DFT results

Ti3NO2 (space group P-3m1) | r2SCAN+rVV10 | electronic DOS in a window of about ±0.2 eV centered on the Fermi energy 0.525 states/eV per atom
Pt₈Zr (space group #139) | PBEsol | electronic DOS in a window of about ±0.2 eV centered on the Fermi energy 0.909 states/eV per atom | Hill shear modulus 96.15 GPa | Young's modulus E in the Hill approximation 257.6 GPa | elastic stiffness c11 410.2 GPa | elastic stiffness c12 170.4 GPa | elastic stiffness c13 222.4 GPa